Y6C3Se2S (#12) by rev-vdW-DF2 → near-Fermi-level density of states (DOS, window half-width ≈ 0.4 eV) 0.137 states/eV per atom
K2CdTe2 (#72) by PBEsol+D3(BJ) (remark: doubtful: it includes the strain energy of another functional's geometry) → ΔE_f -0.78 eV atom⁻¹
Ta3HfW2 (#123) by PET-OMat-S (machine-learned potential) → Hill-averaged shear modulus G_H 51.60 GPa, Young's modulus (Voigt–Reuss–Hill average) 141.4 GPa, elastic stiffness c11 271.0 GPa, elastic stiffness c12 144.3 GPa, elastic stiffness c13 140.2 GPa, elastic stiffness c33 250.8 GPa
In2SSe2 (#166) by rVV10 (remark: without LO-TO splitting) → highest Γ-point phonon frequency 202 cm^-1